Calculated properties

r2SCAN meta-GGA predicts that ZrO2:Al (Pca2₁, 12.5% cation-site substitution, 3.12% of O sites vacant for charge balance) (ε_xx = ε_yy = 0% referred to the polar phase's (001) plane, this phase's own lowest-energy orientation, one SQS realization, Zr28Al4O62) (remark: not checked against measurements; the best-oriented polar phase is strongly distorted) has a shortest edge of the pseudocubic cell of 5.037 Å, a middle edge of the pseudocubic cell of 5.049 Å and a longest edge of the pseudocubic cell of 5.267 Å.
BEEF-vdW on rev-vdW-DF2 geometries gives an ordered monolayer of the carboxylic acid C5H10O2 (R-COOH → RCOO* + ½ H2, R = butyl) on adsorbate-free θ-phase TaN(0001) with Ta as the top layer (3.84 × 10¹⁴ molecules/cm², 2 per cell) (remark: not checked against measurements) a work function of the uncoated surface of 5.25 eV.
LAK on r2SCAN geometries predicts that a Zn atom (neighbours O at 1.92, 1.96 and 2.02 Å; nearest metal Zn at 2.76 Å; 4.76 Å from the defect) with the most spin in its sphere at an O vacancy holding one H (charge 0; as H on metal; the missing O was bonded to 4 Zn; nearest metals Zn at 1.8 Å, Zn at 1.9 Å, Zn at 2.1 Å, Zn at 2.4 Å and Zn at 3.6 Å) in Ga-Zn-O in the amorphous phase (Ga:Zn at. ratio 1:5) (remark: a learned potential made the glass; this form is never the stable one in HSE06) has a net s spin on the atom (in its PAW sphere) of 0.095 electrons, a net p spin on the atom (in its PAW sphere) of 0.073 electrons and a net d spin on the atom (in its PAW sphere) of -0.007 electrons.
r2SCAN meta-GGA predicts that a Zn atom (bonded to 4 O and 1 H; to 4 O without the defect; 1.78 Å from the defect) at interstitial H (charge -1; as H on metal; nearest metals Ga at 1.7 Å, Zn at 1.8 Å, Zn at 2.3 Å, Ga at 2.4 Å and Ga at 3.5 Å) in amorphous In-Ga-Zn oxide (In:Ga:Zn = 1:1:2) (remark: not checked against measurements; a learned potential made the glass; usually not the lowest form at this charge; without the cell's charged background, about 0.2 eV higher per unit of positive charge; with the core hole its sign may differ) has an initial-state Zn 1s binding-energy shift (relative to its element's mean in the defect-free film) of -0.10 eV and an initial-state Zn 1s binding-energy shift (relative to the same atom without the defect) of -0.08 eV.
r2SCAN+rVV10 predicts that the band of the antisymmetric Si-O stretch of O bonded to two Si (the lower in wavenumber of 2 such; one mode per cell) at the reacting site after the step O-H* + O-SiMe2(NMe2)* → (O)2SiMe2* + HNMe2 (earlier: SiMe2(NMe2)2 binds at O-H and loses NMe2 as HNMe2) on a-SiO2 terminated by OH at an areal density of 4.1 nm⁻² (A_cell = 1.5 nm²) (remark: one small patch, and a learned potential made the glass; the product may have lower forms) has a mean length of the stretching bonds of 1.647 Å, a Cartesian force constant between the bond's two atoms (along the bond) of 21.9 eV/Å² and a share of the named motion in the band of 71 %.
PBEsol ΔSCF on r2SCAN+rVV10 geometries predicts that a surface Pt atom (bonded to H and 9 Pt; level with the adsorbate-free surface's top heavy atom; one of 4 alike) beside reacted SiH2Cl2 (split into Cl2Si (on Pt) and 2 × H (on Pt)) on bare Pt(111) slab (θ = 0.94 nm⁻²) (remark: its lab check passed, but had no case like this; other products may be lower) has a core-level Pt 4f7/2 binding energy (from the Fermi level, calibrated to one measured line) of 70.84 eV and a core-level Pt 4f7/2 binding-energy shift (relative to the substrate's own line) of -0.22 eV.
r2SCAN+rVV10//rev-vdW-DF2 predicts that solid Pb(C14H24P)2 (C14H24P has SMILES Cc1c(C(C)(C)C)[p-]c(C(C)(C)C)c1C) (molecular crystal, space group P21/c, 4 formula units per primitive cell) (remark: the same calculation in rev-vdW-DF2 missed its lab check on differences between like compounds) has a static sublimation energy (no vibrations) of 158.4 kJ/mol and a sublimation enthalpy at 298 K (estimated as the static energy minus 2RT) of 153.5 kJ/mol.
r2SCAN+rVV10//rev-vdW-DF2 predicts that the reaction SiCl4* → SiCl3* + Cl* on Ru/Si-terminated CsCl-type RuSi(110) precovered with 12.3 F per nm² (0.97 nm² cell) (remark: the same calculation in rev-vdW-DF2 missed its lab check on clean surfaces' barriers; the surface itself rearranges; the layer rearranges into a lower form than its reference; an adsorbed state may be short-lived; the layer has a lower arrangement that the search missed; counts from the reactant's rearranged layer; the top may be too high, as its layer is in a higher form than the reactant's; may include a further rebuilding of the surface; only an estimate, as no saddle converged; DFT didn't follow the whole path) has an activation barrier from the adsorbed reactant of 3.02 eV.
r2SCAN ΔSCF on r2SCAN+rVV10 geometries gives a surface O atom (bonded to 2 Zn, and to Sn of the adsorbate; 0.2 Å above the adsorbate-free surface's top heavy atom) beside the adsorbed product of the step O-H* + Sn(OMe)4 → O-Sn(OMe)3* + MeOH on hydroxyl-terminated wurtzite ZnO(0001) with bridging OH at a surface density of 5.6 nm⁻² (θ = 0.92 nm⁻²) (remark: its lab check passed, but had no case like this; the slab has an unscreened polarization field; the product may have lower forms) a final-state (screening) part of the O 1s shift (relative to the substrate's own line) of 0.06 eV.
LAK on r2SCAN geometries gives an O atom (bonded to 3 In and 1 Ga; 3.12 Å from the defect) at interstitial H (charge +1; as a hydroxyl; nearest metals In at 2.3 Å, Ga at 2.4 Å, Ga at 2.7 Å, In at 3.0 Å and In at 3.2 Å) in In-Ga-O in the amorphous phase (In:Ga at. ratio 2:1) (remark: such values missed their lab check; a learned potential made the glass; the sign means little, as η is near 1) a quadrupole coupling C_Q of ¹⁷O of -2.26 MHz.
HISS predicts that interstitial O near the interfaces of the HfO2/SiO2 stack on Si(001) (d = 0.6 Å into Si from interface 1, upper SiO2/Si(001) face, 2-fold Si coordination for q = 0, 2-fold for q = -2) (remark: one site in one model; its rebonding leaves an atom further out short of a bond; the defect moves or rebonds away from this site; not converged with the cell's size; its depth differs with its charge; the same calculation in HSE06 missed its lab check) has an effective correlation energy U (charge -1) of -2.52 eV.
harmonic transition-state theory on RPBE//rev-vdW-DF2 gives SiH2I2* → SiHI2* + H* on the Ni-terminated (100) surface of δ-Ni2Si (b < a < c setting) with 2.9 CH2CHCH2/nm² preadsorbed (lateral cell area: 1.05 nm²) (remark: the layer rearranges into a higher form than its reference, and a lower one may exist) a log10 of the backward rate constant in s⁻¹ (300 °C, per site at unit coverages) of 13.1 and a log10 of the reaction probability per collision from the gas (300 °C, if the layer doesn't block it) of -5.9.
rev-vdW-DF2 gives Si2Cl6 adsorbed on Si-terminated C54-TiSi2(111) precovered with 3.3 (Cp) per nm² (lateral cell area: 1.82 nm²) (remark: this method missed its lab check on clean surfaces; the clean surface's cell may differ in width) a change in adsorption energy from the clean surface (positive if weaker) of -0.07 eV.
TASK gives a Ge vacancy near the interface of GeO2 on Ge(001) (7.9 Å into the Ge from interface 1, at a site bonded to 4 Ge) (remark: one site in one model; shallow levels aren't counted) a stable charge with the Fermi level at the VBM of Ge of -1 e and a stable charge with the Fermi level at the CBM of Ge of -3 e.
DD-PBE0 on HSE06 geometries predicts that a nearest-neighbor Ga_Zr–N_O pair in monoclinic ZrO2 (space group P21/c) (charge +3, spin 1/2, on the O site with 3 Zr at a mean 2.09 Å, about C1 symmetry, nucleus: Zr with 7 O at 2.03 to 2.43 Å, 3.44 Å from the atom with the most spin) has a quadrupole coupling eQVzz/h of ⁹¹Zr of -44.2 MHz and a net spin on the atom (in its Voronoi cell) of 0.005 electrons.
HSE06 hybrid DFT gives F on O's site in cubic Y2O3 (space group Ia-3) (net spin 1 μB at charge 0 and 0 μB at charge -1, in a metastable form at charge 0) (remark: it has rearranged away from the named sites; such energies were too low in their lab check) a vertical emission energy if radiative (electron capture at charge 0) of 0.17 eV and a vertical photoionization energy (electron release from charge -1) of 1.81 eV.
r2SCAN on HSE06 geometries gives a nearest-neighbor Zr_Al–V_N pair in wurtzite AlN (space group P63mc) (charge -1, spin 1/2, about Cs symmetry, nucleus: Al with 3 N at 1.92 to 1.95 Å, 2.85 Å from the atom with the most spin, mean of 2 alike) (remark: the isotropic part lacks core polarization) an isotropic ²⁷Al hyperfine coupling a of 205 MHz and an axial ²⁷Al hyperfine coupling b (A∥ = a + 2b) of 14.7 MHz.
PBEsol on HSE06 geometries gives a nearest-neighbor As_Ga–V_Ga pair in ZB GaAs (charge 0, spin 1/2, about C1 symmetry, nucleus: As with 4 As at 2.48 Å, part of the defect, 4.67 Å from the atom with the most spin) (remark: probably depends on the cell's size) a quadrupole coupling eQVzz/h of ⁷⁵As of -42.9 MHz and a net spin on the atom (in its Voronoi cell) of 0.000 electrons.
HSE06 hybrid DFT predicts that Bi replacing Al in alpha-Al$_{2}$O$_{3}$ (charge +1, spin 1/2, about C3 symmetry, nucleus: Al with 6 O at 1.84 to 1.98 Å, 3.23 Å from the atom with the most spin, mean of 3 alike) has a quadrupole coupling eQVzz/h of ²⁷Al of 3.21 MHz, a field-gradient asymmetry η of 0.69, a net spin on the atom (in its Voronoi cell) of 0.000 electrons, a net s spin on the atom (in its PAW sphere) of -0.001 electrons and a net p spin on the atom (in its PAW sphere) of -0.001 electrons.
transition-state theory with Eckart tunneling on PBE0-D3(BJ)//ωB97X-D3(BJ) gives the ligand-exchange pathway from Si(CH2CH3)3(CH3) + Zn(C2H5)2 to Si(CH2CH3)4 + Zn(C2H5)(CH3) in the gas phase (remark: not checked against measurements) a log10 of the rate constant in cm³ molecule⁻¹ s⁻¹ (100 °C, high-pressure limit) of -45.9, a log10 of the rate constant in cm³ molecule⁻¹ s⁻¹ (200 °C, high-pressure limit) of -39.8, a log10 of the rate constant in cm³ molecule⁻¹ s⁻¹ (300 °C, high-pressure limit) of -35.8 and a log10 of the rate constant in cm³ molecule⁻¹ s⁻¹ (400 °C, high-pressure limit) of -32.9.
HSE06 hybrid DFT gives a nearest-neighbor Ti_Si–O_i pair in 4H-SiC (4H polytype, charge -1, spin 1/2, on the quasi-cubic site of Si, about Cs symmetry, nucleus: Ti with 1 O at 1.95 Å and 4 C at 2.03 to 2.08 Å, part of the defect and with the most spin) (remark: transition-metal guests' couplings missed their lab check; this charge is never the stable one; sensitive to the k-mesh; much of the isotropic part may be the PAW potential's error; rough, as it's sensitive to the k-mesh; the orbital term is left out, and may be large) a principal ⁴⁷Ti hyperfine value (smallest in size) of -14.9 MHz, a principal ⁴⁷Ti hyperfine value (middle in size) of 15.4 MHz, a principal ⁴⁷Ti hyperfine value (largest in size) of 17.9 MHz and a core-polarization part of the isotropic ⁴⁷Ti hyperfine coupling of 24.4 MHz.
optB88-vdW//rev-vdW-DF2 predicts that *Ir(CH2CHCH2)(CO)3 → *Ir(CH2CHCH)(CO)3 + *H on NH*-precovered Ir(111), 5.6 NH* nm⁻² (lateral cell area: 1.61 nm²) (remark: the same calculation in rev-vdW-DF2 missed its lab check on clean surfaces' barriers; the layer has a lower arrangement that the search missed; the barrier may be far too high, as the path may not begin at the reactant's lowest pose; the layer rearranges into a higher form than its reference, and a lower one may exist; the search may have missed a lower arrangement of the layer) has an energy of the transition state relative to the gas-phase reactant of -1.92 eV.
r2SCAN meta-GGA predicts that an O atom (bonded to 3 Ga; 2.01 Å from the defect) at interstitial H (charge +1; as a hydroxyl; nearest metals Ga at 2.3 Å, Ga at 2.6 Å, In at 2.7 Å, Zn at 3.0 Å and Ga at 3.2 Å) in a-In–Ga–Zn–O with cation ratio In:Ga:Zn = 1:4:1 (remark: such values missed their lab check; a learned potential made the glass) has a quadrupole coupling C_Q of ¹⁷O of 4.74 MHz and a field-gradient asymmetry η of 0.33.
r2SCAN ΔSCF on r2SCAN+rVV10 geometries gives a C atom (in C2H6Al; bonded to 3 H and Al; C-Al 1.99 Å) of the adsorbed product of the step O-H* + AlMe3 → O-AlMe2* + CH4 on hydroxyl-terminated beta-Ga2O3 (010) surface carrying 5.8 OH/nm² at terminal sites and 5.8 OH/nm² at bridging sites (θ = 0.73 nm⁻²) (remark: not checked against measurements; the product may have lower forms) a core-level C 1s binding-energy shift (relative to C bonded to 3 H and Al in gaseous AlMe3) of -1.54 eV, an initial-state part of the C 1s shift (relative to C bonded to 3 H and Al in gaseous AlMe3) of -0.32 eV and a final-state (screening) part of the C 1s shift (relative to C bonded to 3 H and Al in gaseous AlMe3) of -1.22 eV.